Computed values

transition-state theory on rev-vdW-DF2//r2SCAN+rVV10 run on amorphous SiO2 with a methylated surface, used as a model of SiOCH, having 2.8 Si-CH3 and 1.4 OH per square nanometer, reaction O-H* + Ru(EtCp)(NC4H4) → O-Ru(EtCp)* + pyrrole (Ru(EtCp)(NC4H4) = (ethylcyclopentadienyl)(pyrrolyl)ruthenium) at a full inhibitor layer of acetic acid (bound by AcOH + OH* → C2H3O2* + H2O; 0.7 per nm²), 1.45 nm² supercell, gas pressure 10 Pa (remark: not checked against measurements; no saddle was found; one patch of a glass that a learned potential made; the products lie above the transition state; the slab may have a lower form; with estimated vibrations) finished: log10 of the net rate per site in s⁻¹ at 150 °C, ignoring competing reactions = -14.0, log10 of the net rate per site in s⁻¹ at 250 °C, ignoring competing reactions = -10.7, log10 of the net rate per site in s⁻¹ at 350 °C, ignoring competing reactions = -8.5
transition-state theory on ωB97M-V//r2SCAN+rVV10 run on amorphous Si3N4 surface with NH2 and NH densities of 4.3 and 4.3 nm⁻², respectively, bearing Mo(cht)(CO)2* formed from Mo(cht)(CO)3 by CO elimination, reaction Mo(cht)(CO)2* + H2 → MoH(cht)(CO)2* + H* (with that H on an atom that held the fragment), 1.16 nm² supercell, gas pressure 10 Pa (remark: not checked against measurements; a lower path may exist; its edge-sharing tetrahedra may be unusually reactive; one patch of a glass that a learned potential made; other bonds change too; the adsorbed and transition states count from slightly different forms of the surface; the product can fall back, so it assumes a further step that takes 1 s; the reference surface relaxed to a lower form; the slab has a lower form; with estimated vibrations) finished: log10 of the net rate per site in s⁻¹ at 150 °C, ignoring competing reactions = -18.7, log10 of the net rate per site in s⁻¹ at 250 °C, ignoring competing reactions = -17.2, log10 of the net rate per site in s⁻¹ at 350 °C, ignoring competing reactions = -16.2, log10 of the net rate per site in s⁻¹ at 450 °C, ignoring competing reactions = -15.5
transition-state theory on rev-vdW-DF2//r2SCAN+rVV10 run on bare Ru(0001), reaction HfCl4 → HfCl3* + Cl* at a full inhibitor layer of 1,2,4-triazole (bound by triazole → C2H3N3*; 3.8 per nm²), 1.57 nm² cell, gas at 10 Pa (remark: not checked against measurements; an unconfirmed saddle; the inhibitors move aside, over an unknown barrier; the product can fall back, so it assumes a further step that takes 1 s; with estimated vibrations) finished: log10 of the net rate per site in s⁻¹ at 150 °C, ignoring competing reactions = -3.6, log10 of the net rate per site in s⁻¹ at 250 °C, ignoring competing reactions = -2.8, log10 of the net rate per site in s⁻¹ at 350 °C, ignoring competing reactions = -2.3